Simulation summary

Crystal & System & Theory & Remark & Result \\
\hline
an O vacancy with added 2 H near the interface of amorphous Al2O3 on amorphous InGaZnO4 & 0.7 Å into the amorphous InGaZnO4 from interface 2 & HISS & one site in one model; one charge is only metastable; the same calculation in HSE06 missed its lab check & transition level above valence band of amorphous InGaZnO4 (+2/+1) 6.14 eV \\
amorphous Al2O3 with 7.2 OH per nm² & bis(tert-butylimido)bis(dimethylamido)molybdenum adsorbed on a full inhibitor layer of acetylacetone (enol) (bound by Hacac + OH* → C5H7O2* + H2O; 3.6 per nm²), 1.11 nm² cell & transition-state theory on HSE06-D3(BJ)//r²SCAN+rVV10 & not checked against measurements; crowded by its periodic images; one patch of a glass that a learned potential made; the slab has a lower form; with estimated vibrations & log10 of the rate constant of molecular desorption in s⁻¹ (150 °C) 11.0; log10 of the rate constant of molecular desorption in s⁻¹ (250 °C) 12.7 \\
interstitial H in amorphous In-Ga-Zn oxide (In:Ga:Zn = 3:2:1) & 174-atom sample no. 5 & HSE06 (relaxed in HSE06) + transition-state theory with r²SCAN prefactors & a learned potential made the glass; the activation energy is too high, to judge by measurements & activation energy of the defect's diffusivity (charge +1, 100 to 400 °C) 0.93 eV; log10 of the diffusivity's Arrhenius prefactor in cm²/s (charge +1, 100 to 400 °C) -2.2 \\
removal of one chlorine atom from an isolated SiF2ClI molecule to leave SiF2I & - & PBE0-D3(BJ)//ωB97X-D3(BJ) & not checked against measurements & bond dissociation energy at 0 K 4.66 eV \\